First-principles data

With optB88-vdW//rev-vdW-DF2, we obtain for SiH3CH3* → SiH2CH3* + H* over Si-terminated tetragonal WSi2(112) in the presence of 4.8 CH3 per nm² (1.24 nm² cell) (remark: the same calculation in rev-vdW-DF2 missed its lab check on clean surfaces' barriers; the surface itself rearranges; the layer rearranges into a higher form than its reference, and a lower one may exist; the barrier may be too low, as DFT didn't follow the whole path; DFT didn't follow the whole path) an activation barrier from the adsorbed reactant of 0.90 eV, a reverse activation barrier from the separately adsorbed products of 1.11 eV and an energy of the transition state relative to the gas-phase reactant of 0.59 eV.

With r²SCAN, we obtain for an O atom (bonded to 3 In; 1.76 Å from the defect) at interstitial H (charge -1; as a hydroxyl; nearest metals In at 2.4 Å, In at 2.6 Å, In at 2.6 Å, In at 2.9 Å and In at 2.9 Å) in glassy In2O3 (remark: such values missed their lab check; a learned potential made the glass; it may ionize in a larger cell; metals trap two of the electrons, and in HSE06 such forms are almost never as stable as charge +1; includes a lasting rearrangement of the glass) a quadrupole coupling C_Q of ¹⁷O of 5.21 MHz and a field-gradient asymmetry η of 0.17.

With r2SCAN on r2SCAN+rVV10 geometries, we obtain for an N atom (in C6H18N3Zr; bonded to 2 C and Zr; one of 3 alike) of the adsorbed product of the step Ge-H* + Zr(NMe2)4 → Ge-Zr(NMe2)3* + HNMe2 on Ge(100)-(2×1), with one H on each dimer atom (coverage 0.78 per nm²) (remark: the product may have lower forms) a Bader charge of N (ground state) of -1.28 e, a Bader charge of N (with the core hole, counting its charge) of -1.21 e, an adsorbate's gain of Bader electrons with the core hole (which overstates the charge transfer) of 0.22 and a range of the initial-state N 1s shifts over the like atoms (highest less lowest) of 0.07 eV.

Calculations on ZrSSe (Se-Zr-S upward) on ZrSe2, AbC BaC stacked heterobilayer (sites lettered from the bottom, anions in capitals, strained to a common lattice) with rev-vdW-DF2 (remark: not checked against measurements; sensitive to the choice of valence shells) yield an energy relative to AbC AcB stacking of 2.40 meV per unit cell and an interlayer spacing between the facing atomic planes of 3.071 Å.